First-principles data

Q: What does PBEsol at r2SCAN's lattice give for the antimony-boron pair (Sb_Si–B_Si) in diamond cubic silicon (Fd3̄m, No. 227) (charge 0, C3v symmetry, local vibrational mode: the highest of 2, 2-fold degenerate)?
A: The harmonic frequency calculated in the 64-atom host supercell with one k-point is 643 cm-1.